TiSiC$_2$ (space group R3m, No. 160)
functional: DFT-PBEsol
remark: doubtful
electron effective mass: 0.78 electron masses

Al$_6$As$_5$Sb (space group P3m1, No. 156), (0001) in-plane biaxial strain of +1%, no out-of-plane cell relaxation
functional: DFT-PBE
electron effective mass: 0.09 electron masses

YGa2InN4 (space group P2/m)
functional: DFT-PBE
electron effective mass: 0.15 electron masses

In$_4$SeS$_3$ (space group P3m1, No. 156)
functional: PBE+D3(BJ)
electron effective mass: 0.12 electron masses